Simulation summary

IrGe (001)/BeSe (110), fit 2 | r2SCAN+rVV10 (remark: this method failed a lab check: work of separation) | work of separation: 0.613 J/m²